Q: What does r2SCAN give for Ba2CaSe3 (space group P-3m1, No. 164)?
A: The hole mass (harmonic mean over directions) is 0.546 m_e.